DFT results

Calculations on TlScIn2Cl6 (R-3) with r²SCAN+rVV10 yield a distance to the next valence band of 0.02 eV.